Calculated properties

Q: What does ωB97M(2)//PBE0-D3(BJ) give for the gas-phase reaction ZrF4(NCMe) → ZrF4 + MeCN (NCMe: acetonitrile) (remark: not checked against measurements)?
A: The bond dissociation enthalpy at 298 K is 71.9 kJ/mol.

Task: estimate the CCSD(T)//PBE0-D3(BJ) result for the gas-phase reaction GeMe3(nPr) → GeMe3 + nPr.
Answer: bond dissociation enthalpy at 298 K 329.4 kJ/mol

Q: What does r²SCAN-D4//PBE0-D3(BJ) give for the gas-phase reaction VCl3(OH) → VCl3 + OH (remark: not checked against measurements)?
A: The bond dissociation enthalpy at 298 K is 379.2 kJ/mol.

Q: What does ωB97M-V//PBE0-D3(BJ) give for the gas-phase reaction AuF → Au + F (remark: not checked against measurements)?
A: The bond dissociation enthalpy at 298 K is 298.9 kJ/mol, the Gibbs energy of reaction at 298 K and 1 bar is 270 kJ/mol, the Gibbs energy of reaction at 500 K and 1 bar is 250 kJ/mol and the Gibbs energy of reaction at 700 K and 1 bar is 229 kJ/mol.

Task: estimate the ωB97M(2)//PBE0-D3(BJ) result for the gas-phase reaction Rh(iPr-amd)(chd) → Rh(chd) + iPr-amd (chd: 1,3-cyclohexadiene, iPr-amd: N,N'-diisopropylacetamidinato) (remark: not checked against measurements; far from the other functionals; a structure keeps a stray imaginary mode).
Answer: bond dissociation enthalpy at 298 K 448.2 kJ/mol

Q: What does PBE0-D3(BJ) give for the gas-phase reaction SnH2I2 → SnH2I + I?
A: The bond dissociation enthalpy at 298 K is 256.6 kJ/mol and the reaction entropy at 298 K and 1 bar is 137 J/(mol K).

Task: estimate the ωB97M(2)//PBE0-D3(BJ) result for the gas-phase reaction MoCl2(NH2)3 → MoCl2(NH2)2 + NH2 (remark: not checked against measurements).
Answer: bond dissociation enthalpy at 298 K 279.2 kJ/mol

Task: estimate the r²SCAN-D4//PBE0-D3(BJ) result for the gas-phase reaction BCl(NMe2)2 → B(NMe2)2 + Cl (remark: not checked against measurements).
Answer: bond dissociation enthalpy at 298 K 493.4 kJ/mol

Q: What does ωB97M-V//PBE0-D3(BJ) give for the gas-phase reaction Ti(C5Me5)Cl3 → Ti(C5Me5)Cl2 + Cl?
A: The bond dissociation enthalpy at 298 K is 352.8 kJ/mol, the Gibbs energy of reaction at 298 K and 1 bar is 308 kJ/mol, the Gibbs energy of reaction at 500 K and 1 bar is 279 kJ/mol and the Gibbs energy of reaction at 700 K and 1 bar is 250 kJ/mol.

Q: What does ωB97M(2)//PBE0-D3(BJ) give for the gas-phase reaction Mn(iPrCp)2 → Mn(iPrCp) + iPrCp (remark: not checked against measurements; the functionals disagree widely; far from the other functionals; a ground state's spin is unsure)?
A: The bond dissociation enthalpy at 298 K is 406.1 kJ/mol.

Task: estimate the r²SCAN-D4//PBE0-D3(BJ) result for the gas-phase reaction Al(GeH3)Cl2 → AlCl2 + GeH3 (remark: not checked against measurements).
Answer: bond dissociation enthalpy at 298 K 269.3 kJ/mol

Task: estimate the CCSD(T)//PBE0-D3(BJ) result for the gas-phase reaction VOI3 → VOI2 + I.
Answer: bond dissociation enthalpy at 298 K 198.8 kJ/mol

Q: What does CCSD(T)//PBE0-D3(BJ) give for the gas-phase reaction Ti(NCO)(OMe)3 → Ti(OMe)3 + NCO (remark: not checked against measurements)?
A: The bond dissociation enthalpy at 298 K is 430.4 kJ/mol.

Q: What does r²SCAN-D4//PBE0-D3(BJ) give for the gas-phase reaction MoCl3(OH)2 → MoCl3(OH) + OH (remark: not checked against measurements)?
A: The bond dissociation enthalpy at 298 K is 293.6 kJ/mol.

Q: What does ωB97M(2)//PBE0-D3(BJ) give for the gas-phase reaction GeH3(NEtMe) → GeH3 + NEtMe (remark: not checked against measurements)?
A: The bond dissociation enthalpy at 298 K is 301.0 kJ/mol.

Q: What does ωB97M-V//PBE0-D3(BJ) give for the gas-phase reaction Li(OMe) → Li + OMe (remark: not checked against measurements)?
A: The bond dissociation enthalpy at 298 K is 372.9 kJ/mol, the Gibbs energy of reaction at 298 K and 1 bar is 337 kJ/mol, the Gibbs energy of reaction at 500 K and 1 bar is 312 kJ/mol and the Gibbs energy of reaction at 700 K and 1 bar is 287 kJ/mol.